First-principles data

SiO2 on Si(001) (model 2), Si atom (bonded to 1 H at 1.63 Å, 1 O at 1.64 Å and 2 Si at 2.35 Å; bonded to the added H; 2.8 Å into the Si from the interface) at a regular Si-Si bond with added H (charge +1; 1.9 Å into the Si from the interface) in a stack by HSE06 ΔSCF (remark: atoms' shifts narrowly missed their lab check; one small model of the interface; the frozen core made Si's shifts 12% too large in test molecules) => Si 2p binding energy shift with respect to the same atom without the defect 1.23 eV